compound & space group & system & method & remark & result \\
\hline
o-hafnium(IV) oxide & Pca2$_1$, no. 29 & titanium replacing hafnium (Ti$_{Hf}$), charge +1, spin 1/2, about C1 symmetry, nucleus: Hf with 7 O at 2.09 to 2.23 Å, 2.13 Å from the atom with the most spin & DD-PBE0 on HSE06 geometries & a lower, rearranged state exists; the electron may be partly the host's own & Voronoi atomic spin population ρ -0.007 electrons \\
4H-carborundum & P6$_3$mc, no. 186 & hydrogen interstitial neighboring vanadium replacing silicon, 4H polytype, charge +1, spin 1/2, on the quasi-cubic site of Si, about C1 symmetry, nucleus: C with 3 Si at 1.86 Å and 1 V at 1.98 Å, 1.98 Å from the atom with the most spin & r2SCAN on HSE06 geometries & - & Voronoi atomic spin population ρ 0.031 electrons \\
monoclinic ZrO2 & P21/c & Rh on Zr's site, charge +2, spin 3/2, about C1 symmetry, nucleus: Zr with 7 O at 2.03 to 2.29 Å, 3.8 Å from the atom with the most spin & PBEsol on HSE06 geometries & a lower, rearranged state exists & Voronoi atomic spin population ρ -0.008 electrons \\
zirconium(IV) silicate & I4$_1$/amd, no. 141 & phosphorus–fluorine complex (P$_{Si}$–F$_{O}$), charge -1, spin 1/2, about C1 symmetry, nucleus: P with 3 O at 1.62 to 1.65 Å, part of the defect, 3.06 Å from the atom with the most spin & hybrid DFT (HSE06) & this charge is never the stable one & Voronoi atomic spin population ρ 0.041 electrons; site-projected net spin of s character (PAW sphere) 0.011 electrons; spin-up minus spin-down p occupation in the atom's PAW sphere 0.005 electrons; d-projected spin magnetization within the atom's PAW sphere 0.005 electrons \\
HfZrO4 & Pc & La on Zr's site next to Si on Hf's site, polar orthorhombic phase, Hf and Zr in alternate (001) planes, charge 0, spin 1/2, about C1 symmetry, nucleus: Hf with 7 O at 2.09 to 2.32 Å, 3.44 Å from the atom with the most spin & r2SCAN on HSE06 geometries & a lower, rearranged state exists & Voronoi atomic spin population ρ -0.003 electrons \\
elemental silicon & - & substitutional chlorine (Cl$_{Si}$), charge 0, spin 1/2, about C1 symmetry, nucleus: Si with 3 Si at 2.31 to 2.32 Å, with the most spin & r2SCAN on HSE06 geometries & may be spin-contaminated & Voronoi atomic spin population ρ 0.485 electrons \\